We ran DFT-r2SCAN on AlN (P63mc) with Tl on 2.78% of the Al sites (1.3×10²¹ cm⁻³) (periodic array of neutral dopants, at the undoped r2SCAN lattice, no spin-orbit coupling) (remark: not checked against measurements) and found that its mean energy of the Tl s level in the conduction band (above the valence band edge) is 4.41 eV, its bottom of the Tl s level in the conduction band (above the valence band edge) is 4.08 eV, its top of the Tl s level in the conduction band (above the valence band edge) is 4.54 eV, its filling of the Tl s level in the conduction band is 0.0 % and its share on Tl of the Tl s level in the conduction band is 38 %.